First-principles data

When Sr3Pt2Sn3 in P-62m is calculated with DFT-r2SCAN, the E_f is -0.76 eV per atom.
We ran DFT-r2SCAN on Mn2BeB2 in Cmcm and found that its magnetic moment is 0.00 Bohr magnetons per atom.
We ran DFT-r2SCAN on ordered Hg0.5Cd0.5C2N2 in P-43m, cubic and found that its shear modulus μ is 2 GPa and its Young's modulus (Y) is 5 GPa.
When Li2H2SeS in Pmc21 is calculated with DFT-r2SCAN, the magnetic moment is 0.00 Bohr magnetons per atom.
When Ac3Rb2AsS4 in R-3m, rhombohedral is calculated with r2SCAN+rVV10, the computed Eg is 1.59 eV.
We ran r2SCANh on BiAcRa2O6 in R-3, rhombohedral and found that its magnetic moment is 0.00 Bohr magnetons per atom.
We ran r2SCAN+U on Cr5CoO9 in P-3, trigonal and found that its E_f is -2.16 eV per atom.
We ran r2SCAN+U on Tc2NiNaO6 in C2/m, monoclinic and found that its computed Eg is 0.25 eV.